Computed values

Crystal; Space group; System; Theory; Remark; Total spin population on the Al atoms [electrons]; Total spin population on the O atoms [electrons]; Total spin population on the Si atoms [electrons]; Total spin population on the Sn atoms [electrons]
alpha-quartz SiO2; P3221; Al on Si's site next to Sn on Si's site, charge 0, spin 1/2, about C1 symmetry; r2SCAN on HSE06 geometries; HSE06, which gave the structure, may spread the hole too far; -0.01; 1.02; 0.00; -0.01